Computed values

Formula; Space group; Functional; Lowest optical phonon at the zone centre (negative if imaginary) [cm⁻¹]; Mean electronic relative permittivity; Long-wavelength refractive index (mean over directions); Birefringence (extraordinary less ordinary index)
lithium hexafluoroplumbate(IV); R3; GGA-PBEsol; 128.4; 2.429; 1.559; -0.060